First-principles data

Task: estimate the GGA-PBE result for the (100) surface of Al3As2Sb (Imm2) (10.3 Å film) (remark: doubtful: it includes the strain energy of another functional's geometry).
Answer: surface formation energy 0.6 J/m^2

Task: estimate the rVV10 result for β-Si$_3$N$_4$.
Answer: calculated minimum vertical band gap 4.599 eV
When Si3N4 (c (cubic), Fd-3m) is measured, the band gap is 4.8 eV.

Task: estimate the PET-OMAD-S (machine-learned potential) result for Ta2WSi6 (C222) (remark: without LO-TO splitting).
Answer: highest phonon wavenumber at q = 0 (without LO–TO splitting) 411 cm-1

Task: estimate the r²SCAN result for a (10$\bar{1}$0) slab of Mg$_2$CdZn$_3$O$_6$ (P31m) (t$_{film}$ = 5.0 Å).
Answer: VBM depth below vacuum 5.9 eV